Calculated properties

Task: estimate the r²SCAN result for a Ga atom (bonded to 4 O; 3.61 Å from the defect) at interstitial H (charge -1; as H on metal; nearest metals Zn at 1.7 Å, In at 1.8 Å, In at 2.8 Å, Ga at 3.3 Å and Zn at 3.5 Å) in amorphous InGaZnO4 generated with a cooling rate of 3 K/ps (remark: not checked against measurements; a learned potential made the glass; usually not the lowest form at this charge; without the cell's charged background, about 0.2 eV higher per unit of positive charge; with the core hole its sign may differ).
Answer: Ga 1s BE shift (initial state only) vs. mean Ga BE of the defect-free film -0.13 eV and ΔE_B(Ga 1s, initial state) with respect to the same site in the defect-free cell -0.01 eV